Computed values

Q: What does mBEEF give for LaAgInGa2 in No. 5?
A: The volume is 22.1 Å³/atom.

Task: estimate the r2SCAN result for In2Mg in I4/mcm.
Answer: volume 24.9 Å³/atom

Q: What does PET-OMat-S (machine-learned potential) give for Cd3MgS2Se2 in No. 156?
A: The volume is 27.3 Å³/atom.

Task: estimate the r2SCAN+rVV10 result for AgNiP in No. 139.
Answer: volume 14.1 Å³/atom

Q: What does HSE12s give for Al4NPAs2 in P-42m?
A: The volume is 18.3 Å³/atom.

Q: What does r2SCAN give for PbSiC in No. 44?
A: The volume is 18.9 Å³/atom.

Task: estimate the LDA result for La2YF3At6 in No. 8.
Answer: volume 30.2 Å³/atom

Q: What does SevenNet-l3i5 (machine-learned potential) give for Ir2Ni in No. 71?
A: The volume is 13.4 Å³/atom.

Q: What does r2SCAN give for Ge5Si in I-4m2?
A: The volume is 22.3 Å³/atom.

Task: estimate the PBEsol result for MgPtPd2 in No. 123 (-1% biaxial strain in the (001) plane).
Answer: volume 14.8 Å³/atom

Q: What does PET-MAD-S 1.6 (machine-learned potential) give for ordered Cs0.2Na0.8H in No. 12?
A: The volume is 18.0 Å³/atom.

Task: estimate the PBEsol result for Mg6TiO8 in No. 225 (-0.75% uniaxial strain along [001]).
Answer: volume 9.9 Å³/atom